Formula & Space group & Theory & Phonon thermal conductivity κ$_{ph}$ in the direction where it is highest, from the Boltzmann equation with r2SCAN at 300 K [W/mK] \\
\hline
ordered Mg$_{0.5}$Hg$_{0.5}$Te$_{0.5}$Se$_{0.5}$ & R3m & r2SCAN+rVV10 & 1.93 \\
Ac1 N1 & P6$_3$mc & r2SCAN meta-GGA & 31.66 \\
Ge2 Li1 N3 & Cmc2$_1$ & r2SCAN meta-GGA & 61.84 \\
AgZnGaS3 & Cm & r2SCAN+rVV10 & 3.63 \\